Computed values

Calculations on HfTiV2Se8 [C2/m, #12] with r2SCAN+D3(BJ) yield a net spin moment of 0.19 μB per atom.
With r2SCAN+SOC, we obtain for the (100) surface of CaRh2GaGe [I4mm, #107] (film thickness 10.4 Å) a density of states within about 0.2 eV of the Fermi energy of 0.543 states/eV per atom.
Calculations on TaCrMo4C4 [P2/m] with GGA-PBEsol yield a ΔEf of -0.16 eV per atom.
Calculations on a Zr_V center in V4Co5Sb5 [I-4, #82] (1 out of 8) with LDA (remark: doubtful: it includes the strain energy of another functional's geometry) yield a ΔE_sub of -0.56 eV.
With r²SCAN, we obtain for a Sc_Ti center in tetragonal barium metatitanate [P4mm, #99] (1 out of 8) (remark: doubtful: the moment doesn't fit the electron count, so bands are partly filled on this k-mesh) a net spin magnetization integrated over the cell of 0.837 μB and a max. atomic spin moment ms of 0.067 μB.
With GGA-PBEsol, we obtain for ZrRuCoAl [Imm2] a B0 of 196 GPa.
With HSE06, we obtain for the (11-20) surface of RbPtO6I [P312, #149] (film thickness 7.8 Å) an avg. NN distance rNN of 1.947 angstrom, a geometric slab thickness excluding atomic radii of 7.762 angstrom and a shortest nearest-neighbor distance of 1.754 angstrom.
Calculations on the (101) surface of LuAgTe2 [P-42_1m, #113] (film thickness 7.7 Å) with AM05 yield a conduction band minimum below the vacuum level of 3.78 eV.